| compound | symmetry | case | functional | calculated minimum direct band gap [eV] |
|---|---|---|---|---|
| trigonal CaZn<sub>7</sub>O<sub>8</sub> | P3m1, trigonal | +2.25% (10-10) biaxial strain | hybrid DFT (HSE06) | 2.680 |
| rhombohedral ScAl<sub>3</sub>N<sub>4</sub> | R3m, rhombohedral | - | DFT (LDA) | 3.182 |
| orthorhombic ScGaN<sub>2</sub> | Amm2, orthorhombic | - | hybrid DFT (HSE06) | 1.990 |
| trigonal Ba<sub>3</sub>Zr<sub>2</sub>PbO<sub>9</sub> | P-3m1, trigonal | -0.75% (0001) biaxial strain | hybrid DFT (HSE06) | 4.795 |